| Formula | Symmetry | Case | Theory | Remark | Result |
|---|---|---|---|---|---|
| Ca2SnO4 | Pbam | Nb substituting for Sn, 1 in 4 | r2SCAN meta-GGA | - | total magnetic moment per cell 1 μB |
| MgHf3N | R-3m, no. 166 | - | r2SCAN meta-GGA | - | lattice parameter a 6.290 Å; c-axis length 7.678 Å; volumetric mass density 10.87 g/cm³; mean nearest-neighbour distance 2.405 Å; mean Mg–neighbor distance (12 nearest neighbors) 3.141 Å |
| RbLi2AcBi2 | P-3m1, no. 164 | - | r2SCAN meta-GGA | - | average electron effective mass 0.82 m_e |
| SrBi2O6 | P-31m, no. 162 | substitutional cobalt on the bismuth site, substituted fraction x = 1/6 | TASK | - | total magnetic moment per cell 2.007 μB; largest atomic spin magnetic moment 1.509 μB |
| Zr6VGa2 | P-62m, no. 189 | - | r2SCAN meta-GGA | doubtful: it relaxed to a cell whose proportions differ from the given one's by over 8% | enthalpy of formation -0.30 eV per atom |
| BaVF6 | R-3m, no. 166 | (11-20) surface, 7.4 Å thick | r2SCAN meta-GGA | - | surface formation energy 0.25 J/m2 |
| La2Ni2Sn | P4/mbm | - | HSE06 hybrid DFT | doubtful: it includes the strain energy of another functional's geometry | enthalpy of formation -0.57 eV per atom |
| YCo2Ga2 | I4/mmm, no. 139 | (1 0 0) surface, 8.0 Å thick | DFT (PBEsol) | - | density of states within about 0.2 eV of the Fermi energy 1.137 states/eV per atom |